Simulation summary

gaseous FeH, name: iron monohydride by binary-encounter-Bethe (BEB) theory on Hartree-Fock orbitals with an ωB97M-V threshold (remark: not checked against measurements; Hartree-Fock's electronic state differs from DFT's, so it's rougher) => k_ion (Maxwellian electrons, kBT = 2 eV) 7.4e-16 m³/s, k_ion (Maxwellian electrons, kBT = 3 eV) 3.6e-15 m³/s, k_ion (Maxwellian electrons, kBT = 5 eV) 1.4e-14 m³/s, k_ion (Maxwellian electrons, kBT = 10 eV) 5e-14 m³/s
amorphous In-Ga-Zn oxide (In:Ga:Zn = 1:3:2), In atom (with a share of the trapped electrons; neighbours O at 2.07, 2.13 and 2.18 Å; nearest metal Zn at 2.80 Å; 1.58 Å from the defect) at an O vacancy (charge 0; the missing O was bonded to 1 In, 2 Ga and 1 Zn; nearest metals In at 1.6 Å, Ga at 2.0 Å, Zn at 2.1 Å, Ga at 2.2 Å and Zn at 3.6 Å) by r2SCAN ΔSCF (remark: not checked against measurements; a learned potential made the glass) => In 3d core-level binding energy shift relative to the In average in the defect-free film -0.60 eV
wurtzite ZnO with Ca on 25% of the cation sites, (0001) film at +3% biaxial strain, one quasi-random Zn36Ca12O48 cell by DFT (r2SCAN) (remark: not checked against measurements) => a 3.480 angstrom, lattice constant c 5.006 angstrom
Cr adatom on Al(110) by RPBE (remark: the same calculation in r2SCAN+rVV10 missed its lab check on metal adatoms; the adatom is metastable, as it's lower once it enters or rearranges the surface) => adatom binding energy relative to the free atom (negative = bound) -2.658 eV
H-covered 3C-SiC(001)(2×1), neutral As atom on Si's site, 1.52 nm² simulation cell by r2SCAN+rVV10 (remark: this method missed its lab check; a carrier lies partly on the slab's underside) => segregation energy from the ninth to the top atomic layer, negative if favourable -0.72 eV, segregation energy from layer 9 to layer 3 (between dimer rows), negative if favorable 0.09 eV, third-layer segregation energy under a dimer row, referenced to the ninth layer, negative if favourable 0.20 eV, 9th-layer-to-top-layer segregation energy with that site's H lost as gas-phase ½ H2, negative meaning favourable -2.51 eV
Pd(111) with a terrace F density of 3.8 per nm², etch step *PdF + *F → PdF2(g) (the Pd is an adatom, and takes F from the terrace), in-plane supercell area: 1.05 nm2 by rev-vdW-DF2//r2SCAN+rVV10 (remark: not checked against measurements; its electronic state is in doubt) => energy change of the surface reaction up to the adsorbed products, without desorption -0.86 eV, energy change to the adsorbed product in its lowest-energy binding mode found -0.90 eV
an O vacancy with added F near the interface of amorphous Al2O3 on amorphous SiO2, 5.2 Å into the amorphous Al2O3 from interface 1 by DFT (r2SCAN) (remark: one site in one model; a nearby site is lower; a lower state of another sort isn't counted; includes a wider rearrangement of the stack; a lower structure may be missing; not checked against measurements) => Eb(F) at EF = EV of a-Al2O3 (vs. free F atom, Eb > 0 means bound) 4.05 eV, detachment energy of fluorine as a free atom when the Fermi level lies at midgap of amorphous Al2O3 6.24 eV
Ni(CH2CHCH2)2 adsorbed on the Si-terminated NiSi2(111) surface pre-covered by 15.6 Ni nm⁻², periodic surface cell of 1.15 square nanometres by rev-vdW-DF2 (remark: this method missed its lab check on clean surfaces; an adsorbed state may be short-lived) => adsorption energy E_ads (negative = bound) -2.41 eV